At the LDA level, Co2NbSi2 [I4/mmm, #139] shows an average DOS within approximately ±0.2 eV of the Fermi level of 0.492 states/eV per atom. At the r2SCAN level, Sn6SiC [P3m1, #156] (ε_biax = +1.5% in the (0001) plane) shows a calculated energy band gap of 0.00 eV. According to SevenNet-0 (machine-learned potential), SrPd2SiAs [I4mm, #107] has a C44 of 28.81 GPa, a Poisson's ratio from the Hill-averaged bulk and shear moduli of 0.369, a longitudinal wave velocity of the polycrystalline aggregate of 4.386 km/s, an isotropic aggregate VS of 1.997 km/s and a Debye temperature from elastic constants of 249.1 K. At the PET-OMat-S (machine-learned potential) level, PrAuGe [P6_3mc, #186] shows a ΔEf of -0.84 eV/atom. At the PET-OMat-S (machine-learned potential) level, GaAl2As2Sb [I-4m2] (remark: without LO-TO splitting) shows a highest-frequency Γ mode without LO–TO splitting of 353 cm⁻¹. At the SevenNet-0 (machine-learned potential) level, Mg4Hg2Se2TeS3 [C2, #5] shows a ΔEf of -0.86 eV/atom. According to vdW-DF-cx, Ti2ZrNi [P4/mmm] has a calculated energy band gap of 0.00 eV. At the mBEEF level, Ta4AuSiC2 [P-6m2] shows a calculated energy band gap of 0.00 eV.